Calculated properties

1. diamond cubic Si [Fd-3m], C on Si's site next to interstitial Cl, net spin 0 μB at charge +1 and 1 μB at charge 0: r2SCAN (remark: such energies were too low in their lab check) vertical electron photoionization energy of the defect in charge state 0 0.34 eV, Eem for hole capture at q = 0 (vertical, if radiative) 0.44 eV